Calculated properties

compound	space group	functional	result	lab value
ScFeLi2O4	Imma	PBEsol+DMFT at 600 K, paramagnetic	largest instantaneous local moment along one axis by DMFT 4.74 μB; paramagnet's largest lasting local moment along one axis by DMFT 4.7 μB; gap of the paramagnet by DMFT 3.7 eV	-
In3FeO6	P-6m2	r2SCAN+U	formation energy -1.81 eV per atom	-
δ-AlO3H3	-	DFT (r2SCAN)	formation energy -1.88 eV per atom	AlO3H3 (phase not stated): formation enthalpy -1276 kJ/mol (298 K)
Bi5Br9F6	P31m	DFT (PBE)	theoretical least direct gap 3.17 eV	-